When Ti2N2O (space group Cmc21, No. 36) (+2% strain along the [100] axis, no transverse cell relaxation) is calculated with PBEsol (remark: doubtful: the k-points may have missed a band edge, or a crossing of bands), the effective mass of electrons is 0.95 m0. We ran WC on Y2InGaO6 (space group P-6m2, No. 187) (+2% (0001) biaxial strain) and found that its effective mass of electrons is 0.38 m0. When KAg2PS4 (space group I-42m) (at 6 GPa) is calculated with LDA, the effective mass of electrons is 0.23 m0. When Nb2O5 (space group Pmm2) (-0.5% biaxial strain in the (010) plane) is calculated with LDA, the effective mass of electrons is 0.53 m0. Experiment gives Nb2O5 (α) an electron mass of 4 m_e (oxygen-deficient, n-type, Seebeck effect). We ran PW91 on Y3Al5N8 (space group Cmm2, No. 35) and found that its effective mass of electrons is 0.41 m0. We ran optB88-vdW on Sr2HfZrO6 (space group Pmm2, No. 25) (P = 12 GPa) (remark: doubtful) and found that its effective mass of electrons is 0.48 m0. When MgZnO2 (space group Cm, No. 8) (+3% biaxial strain parallel to (001), zero out-of-plane strain) is calculated with PBE+D3(BJ), the effective mass of electrons is 0.24 m0. We ran PBEsol on Sr2MgGe2O7 (space group P-421m) (-0.5% uniaxial strain along [001]) and found that its effective mass of electrons is 0.40 m0. When zinc-blende BeS (space group F-43m) (-1% uniaxial strain along [001]) is calculated with PBE, the effective mass of electrons is 0.38 m0. When Na2PdC2 (space group P-3m1, No. 164) (P = 2.5 GPa) is calculated with PBEsol, the effective mass of electrons is 0.20 m0. We ran PW91 on KCuH2O2 (space group C2, No. 5) (P = 2.5 GPa) and found that its effective mass of electrons is 0.79 m0. When In2Ga2Al3P7 (space group I-4m2) (-3% uniaxial strain along [001], other dimensions held) is calculated with LDA, the effective mass of electrons is 0.33 m0. When Ba2LaNbO6 (space group C2/m, No. 12) (+1% (001) biaxial strain) is calculated with PBEsol, the effective mass of electrons is 0.79 m0. We ran PBE on AlBN2 (space group P-4m2, No. 115) (+2% (100) biaxial strain) and found that its effective mass of electrons is 0.42 m0. We ran BLYP on cubic SrHfO3 (space group Pm-3m) (at 6 GPa) and found that its effective mass of electrons is 0.49 m0. We ran r2SCAN on Zn2SSe (space group P3m1, No. 156) (-3.6% biaxial strain parallel to (0001), zero out-of-plane strain) and found that its effective mass of electrons is 0.17 m0.